Simulation summary

| formula | symmetry | theory | volume [Å³ per atom] |
|---|---|---|---|
| TiTa3C4 | Pm-3m | r2SCAN meta-GGA | 10.9 |
| CsLa₃O₄F₂ | #164 | HSE06 hybrid DFT | 18.7 |
| CuInP₂S₆ | #9 | DFT (PBE) | 24.7 |
| RhI₂Br | #12 | r²SCAN+rVV10 | 30.6 |
| Lu₂Po₂Se | #166 | r²SCAN+rVV10 | 31.4 |
| Bi₃O₃(BO₃) | #148 | r2SCAN meta-GGA | 14.9 |
| Ca₂Si | #225 | r2SCAN meta-GGA | 30.6 |
| RbKSiF₆ | #129 | r2SCAN meta-GGA | 15.4 |